According to r2SCAN, a (110) slab of NiPdSi2 (Pmc21, #26) (Si-terminated, with Si and NiPd beneath) has an E_surf of 1.41 J/m^2. According to r2SCAN, the (103) surface of layered perovskite Sr2RuO4 (I4/mmm) (ending in half a plane of O over Sr) has an E_surf of 1.47 J/m^2. According to r2SCAN, a (001) slab of Ba4Zr3O10 (I4/mmm, #139) (O-terminated, with Ba beneath) has an E_surf of 0.58 J/m^2. At the r2SCAN level, the (100) surface of Sr2ZnAsN (P21/m) (ending in SrN over Sr) shows an E_surf of 0.63 J/m^2. At the r2SCAN+rVV10 level, the (001) surface of InAlSb2 (I-42d) (ending in half a plane of Sb over InAl) shows an E_surf of 0.89 J/m^2. At the r2SCAN level, a (021) slab of MgZrZn3 (Cmcm, #63) (terminated by Zn (out of ZrZn), with Zr (out of ZrZn) and Zn beneath) shows an E_surf of 1.55 J/m^2. According to r2SCAN, a (001) slab of Hf2Ta2C3 (C2/m, #12) (Hf-terminated, with C beneath) has an E_surf of 2.43 J/m^2. At the r2SCAN level, a (100) slab of Y2MnS4 (Cmc21, #36) (Y2MnS4-terminated, with Y2MnS4 beneath) shows an E_surf of 0.90 J/m^2.